Calculated properties

r²SCAN+rVV10 run on triclinic GaAuTe2 (P1, #1) finished: mean Bader charge (Au) = -0.34 e, mean Bader charge (Ga) = 0.73 e, mean Bader charge (Te) = -0.19 e
r²SCAN run on tetragonal PtMoZr2 (P4/mmm, #123) finished: interband ε2 (3 eV) = 17, interband ε2 (5 eV) = 12